With r²SCAN, we obtain for SrCu2S2 (I4/mmm) a valence-band separation Ev1 − Ev2 of 0.00 eV. Calculations on Ba3CaPd (Pm-3m, No. 221) with r²SCAN yield a bulk modulus B of 17 GPa.